Calculated properties

Within r²SCAN+rVV10, Pnma SrCaSn(101) on Pna21 ZnGeN2(100) is found to have a work of separation of 2.06 J/m², a shortest distance across of 2.27 Å and an interface dipole of -2.03 eV.

Within DFT-r2SCAN, α-FeSi2 on a Si (111) substrate, with P segregation is found to have an interface energy of 1.27 J/m².

Within r²SCAN with HSE06 band edges, ScCu on a β-Ga2O3 (001) substrate (remark: this method failed its lab check) is found to have an electron barrier of -0.18 eV and a hole barrier of 4.37 eV.

R-3c IrF3(01-12) on P21/c TaON(100) was studied in r²SCAN+rVV10 with HSE06 band edges, where its valence offset (film less substrate) equals 0.86 eV and its conduction offset (film less substrate) equals 1.01 eV.

Within r²SCAN+rVV10, the VB (111)/Cu (001) interface is found to have a work of separation of 3.82 J/m², a work of adhesion (at most twice the metal's surface energy) of 3.82 J/m², a contact angle of 27 degrees and a spacing of 1.61 Å.

Within r²SCAN+rVV10, hexagonal MoN (11-20) on trigonal Sb2Te (0001) is found to have a work of separation of 1.60 J/m², a shortest distance across of 2.73 Å and a contact potential of -0.29 eV.

a TaN (11-20) (P-6m2)/SiO2 (101) (I-42d) Schottky contact was studied in r²SCAN+rVV10 with HSE06 band edges (remark: this method failed a lab check: a barrier's change between two metals on one substrate), where its electron barrier equals 3.17 eV and its hole barrier equals 4.66 eV.

Within r²SCAN+rVV10, BL SnPO3F (remark: this method failed a lab check: normal stiffness) is found to have a normal stiffness of 65.7 GPa/nm.

In in place of Si at the interface of β-Si3N4 on Si(111) (0.49×10¹⁴ per cm²) was studied in DFT-r2SCAN (remark: includes band bending; an idealized interface; this method failed its lab check), where its potential step from the dopant (rise of Si3N4's bands against Si's) equals 0.17 eV.

Within HSE06+SOC, the interface of AlAs with Si0.03125Ge0.96875 grown on GaAs(110) is found to have a hole barrier from the first layer into the second of -1.247 eV, a calculated first layer's gap of 1.969 eV and a calculated second layer's gap of 0.720 eV.

Within HSE06 with r²SCAN's spin-orbit shift, a WSi2N4/ZrNCl van der Waals heterostructure is found to have a calculated lower sheet's gap of 2.881 eV and a calculated upper sheet's gap of 2.730 eV.

a tetragonal Ni3P (101)/orthorhombic As2O5 (110) Schottky contact was studied in r²SCAN+rVV10 with HSE06 band edges (remark: this method failed a lab check: a barrier's change between two metals on one substrate), where its electron barrier equals 0.21 eV and its hole barrier equals 3.58 eV.

Mo dopant on the interfacial Co site of the CoSi2(001)/Si(001) contact, sevenfold interface structure (1.69×10¹⁴ per cm²) was studied in DFT-r2SCAN (remark: another sort of site lies lower; a lone dopant may differ; an idealized interface; this method failed its lab check), where its electron barrier equals 0.40 eV and its hole barrier equals 0.37 eV.

Within r²SCAN with HSE06 band edges, Rh on a β-Ga2O3 (100) substrate (remark: this method failed its lab check) is found to have an electron barrier of 0.66 eV and a hole barrier of 3.52 eV.

Within r²SCAN+rVV10, hexagonal La (0001) on chalcopyrite CuInTe2 (103) (remark: this method failed a lab check: work of separation) is found to have a work of separation of 2.14 J/m².

Within DFT-r2SCAN, Bi in place of Ge or Si at the interface of Si0.5Ge0.5 on Si(110) (1.19×10¹⁴ per cm²) (remark: the alloy is an ordered stand-in) is found to have an energy relative to the main interface site (in place of Si, in the interior of Si) of -0.01 eV, an energy relative to the main interface site (in place of Si, in the fifth atomic layer of Si) of 0.00 eV, an energy relative to the main interface site (in place of Si, in the third atomic layer of Si) of 0.01 eV, an energy relative to the main interface site (in place of Si, in the second atomic layer of Si) of 0.02 eV, an energy relative to the main interface site (in place of Si, in the first atomic layer of Si) of 0.03 eV and an energy relative to the main interface site (in place of Ge, in the first atomic layer of Si0.5Ge0.5) of 0.00 eV.